formula, system, theory, remark, result
clean p(2×2)-reconstructed Si(100) surface with asymmetric (buckled) dimers after uptake of 1.7 F atoms/nm², 1.18 nm² surface cell, r2SCAN+rVV10, from a provisional projection, "back-bond strength as mean ICOHP before modification, Si–Si bonds that stay intact at surface Si bonding to 1 added F -5.59 eV; final-state average ICOHP of the unbroken back bonds to Si of surface Si atoms having 1 added F neighbors -5.47 eV"
"HF/SiO2(0001) (α-quartz, 7.0 molecules nm⁻² adsorbed on the clean siloxane-bridged surface)", 1.44 nm² surface cell, r2SCAN+rVV10, "a rebuilt layer, which a real surface needn't reach; from a provisional projection", "initial-state average ICOHP of the back bonds to Si left unbroken, for surface O that gains 1 added H neighbors -9.11 eV; mean ICOHP of remaining oxygen–silicon back bonds after the modification at surface O attached to 1 added H -9.53 eV"